DFT results

DFT-PBE run on tetragonal TiVZn6 [#123], neutral vacant Zn site (Va_Zn) (next to 2 Ti, 2 V and 8 Zn), 32-atom host supercell (remark: doubtful) finished: mean outward shift of the defect site's first shell of neighbours = -0.021 Å, largest shift of a host atom = 0.060 Å
DFT-r2SCAN run on trigonal Zr6CN5 [#164], neutral vacant Zr site (VZr) (site 2 of 3), 36-atom host supercell finished: mean outward shift of the defect site's first shell of neighbours = 0.126 Å, largest shift of a host atom = 0.138 Å
DFT-PBEsol run on pyrochlore In2Mn2O7, neutral vacant Mn site (VMn), 44-atom host supercell finished: mean outward shift of the defect site's first shell of neighbours = 0.315 Å, largest shift of a host atom = 0.532 Å
DFT-PBE run on monoclinic Mg2CdZn2O5 [#8], neutral Cd-on-Zn antisite defect (CdZn) (site 2 of 2), 30-atom host supercell finished: mean outward shift of the defect site's first shell of neighbours = 0.183 Å, largest shift of a host atom = 0.197 Å
DFT-PBEsol run on Zr2Ta5C7 [P-1], neutral C vacancy (site 1 of 4), 28-atom cell finished: mean outward shift of the defect site's first shell of neighbours = 0.081 Å, largest shift of a host atom = 0.115 Å
DFT-PBEsol run on monoclinic GeSi2N4 [#9], neutral vacant Si site (VSi) (site 1 of 2), 28-atom host supercell finished: mean outward shift of the defect site's first shell of neighbours = 0.083 Å, largest shift of a host atom = 0.208 Å
DFT-r2SCAN run on orthorhombic Ti2PtNiSi2 [#31], neutral Pt-on-Ti antisite defect (PtTi) (11-fold site), 24-atom host supercell finished: mean outward shift of the defect site's first shell of neighbours = 0.005 Å, largest shift of a host atom = 0.057 Å
PBE+D3(BJ) run on trigonal Hf3S4Se2 [#156], neutral Se-on-S antisite defect (SeS) (site 3 of 4), 36-atom host supercell finished: mean outward shift of the defect site's first shell of neighbours = 0.030 Å, largest shift of a host atom = 0.039 Å
DFT-PBEsol run on orthorhombic LiAg3O2 [#72], neutral vacant Ag site (VAg) (4-fold site), 24-atom host supercell finished: mean outward shift of the defect site's first shell of neighbours = 0.261 Å, largest shift of a host atom = 0.269 Å
rev-vdW-DF2 run on hexagonal TaMoSe2Te2 [#187], neutral Mo-on-Te antisite defect (MoTe), 24-atom host supercell finished: mean outward shift of the defect site's first shell of neighbours = -0.191 Å, largest shift of a host atom = 0.207 Å
PBE+D3(BJ) run on monoclinic TiPtSe2Te2 [#6], neutral vacant Se site (VSe) (next to 1 Pt and 2 Ti), 24-atom host supercell finished: mean outward shift of the defect site's first shell of neighbours = 0.121 Å, largest shift of a host atom = 0.220 Å
DFT-PBE run on orthorhombic Cu2InAlO4 [#58], neutral In-on-Al antisite defect (InAl), 32-atom host supercell finished: mean outward shift of the defect site's first shell of neighbours = 0.182 Å, largest shift of a host atom = 0.214 Å
DFT-PBEsol run on cubic Hf4Co7Ge6 [#229], neutral vacant Co site (VCo) (4-fold site), 34-atom host supercell finished: mean outward shift of the defect site's first shell of neighbours = -0.076 Å, largest shift of a host atom = 0.076 Å
DFT-r2SCAN run on Zr3CN2 [I4/mmm], neutral N vacancy, 30-atom cell finished: mean outward shift of the defect site's first shell of neighbours = 0.077 Å, largest shift of a host atom = 0.093 Å
PBE+D3(BJ) run on trigonal WMoSe2Te2 [#156], neutral vacant W site (VW), 24-atom host supercell finished: mean outward shift of the defect site's first shell of neighbours = -0.014 Å, largest shift of a host atom = 0.339 Å
DFT-PBE run on CdZnSn2O6 [R3], neutral Sn vacancy (site 1 of 2), 40-atom cell finished: mean outward shift of the defect site's first shell of neighbours = 0.218 Å, largest shift of a host atom = 0.353 Å
DFT-PBE run on chalcopyrite copper aluminium diselenide, neutral vacant Se site (VSe), 32-atom host supercell finished: mean outward shift of the defect site's first shell of neighbours = 0.089 Å, largest shift of a host atom = 0.648 Å
DFT-PBE run on orthorhombic ordered Sc0.5Al0.5N [#31], neutral vacant Sc site (VSc), 32-atom host supercell finished: mean outward shift of the defect site's first shell of neighbours = 0.165 Å, largest shift of a host atom = 0.266 Å
DFT-r2SCAN run on YPtGa3 [I-4m2], neutral Ga vacancy (4-fold site), 25-atom cell finished: mean outward shift of the defect site's first shell of neighbours = -0.592 Å, largest shift of a host atom = 0.595 Å
DFT-PBEsol run on monoclinic ordered MgAl0.5In0.5 [#10], neutral vacant Al site (VAl), 32-atom host supercell finished: mean outward shift of the defect site's first shell of neighbours = 0.006 Å, largest shift of a host atom = 0.119 Å
DFT-PBEsol run on wurtzite CdSe [P63mc], neutral Cd vacancy, 36-atom cell finished: mean outward shift of the defect site's first shell of neighbours = -0.212 Å, largest shift of a host atom = 0.249 Å
DFT-r2SCAN run on trigonal Cd3S2Se [#156], neutral vacant S site (VS) (site 1 of 2), 54-atom host supercell finished: mean outward shift of the defect site's first shell of neighbours = -0.304 Å, largest shift of a host atom = 0.823 Å
DFT-PBE run on orthorhombic ZrTi2O [#65], neutral vacant Zr site (VZr) (4-fold site), 32-atom host supercell finished: mean outward shift of the defect site's first shell of neighbours = 0.075 Å, largest shift of a host atom = 0.085 Å
DFT-r2SCAN run on rutile magnesium difluoride, neutral vacant F site (VF), 24-atom host supercell finished: mean outward shift of the defect site's first shell of neighbours = -0.003 Å, largest shift of a host atom = 0.016 Å